Calculated properties

crystal, symmetry, method, result
Na3Bi2PuTe6, C2/m, HSE06, calculated energy band gap 2.07 eV
BaB4O6F2, P21/c, r2SCAN, number of electrons in occupied 2p states per F atom 5.6; centroid of the occupied F 2p PDOS (E_VBM = 0) -3.10 eV
RbNi(CN)2Cl, I4/mmm, r2SCAN, effective hole mass parallel to the ab plane 11 m0; hole effective mass along the c axis 0.73 m0
Si64Se, P-43m, r2SCAN, net spin moment 0.00 μB/atom